Calculated properties

We ran PBEsol on KAuH2O2 (No. 6) and found that its average nearest-neighbor distance at the 9-coordinate Au site is 2.487 Å.